Simulation summary

DFT-r2SCAN gives an O atom (bonded to 1 In and 2 Ga; 2.45 Å from the defect) at an O vacancy (charge 0; the missing O was bonded to 1 In and 2 Ga; nearest metals Ga at 1.5 Å, In at 1.9 Å, Ga at 2.7 Å, Zn at 3.2 Å and Zn at 3.3 Å) in low-density non-crystalline InGaZnO4 (mass density 4.75 g/cm³) (remark: not checked against measurements; a learned potential made the glass; with the core hole its sign may differ) an initial-state ΔBE(O 1s) vs. the O mean in the defect-free film of 0.07 eV and an O 1s BE shift (initial state only, same atom, defective minus pristine) of 0.07 eV.

DFT-r2SCAN gives an O atom (bonded to 1 In and 2 Ga; 2.22 Å from the defect) at interstitial H (charge -1; as a hydroxyl; nearest metals Ga at 2.7 Å, In at 2.7 Å, In at 2.8 Å, In at 2.9 Å and In at 3.1 Å) in amorphous In-Ga-Zn oxide (In:Ga:Zn = 2:2:1) (remark: not checked against measurements; a learned potential made the glass; metals trap two of the electrons, and in HSE06 such forms are almost never as stable as charge +1; without the cell's charged background, about 0.2 eV higher per unit of positive charge; with the core hole its sign may differ) an initial-state ΔBE(O 1s) vs. the O mean in the defect-free film of 0.07 eV and an O 1s BE shift (initial state only, same atom, defective minus pristine) of -0.14 eV.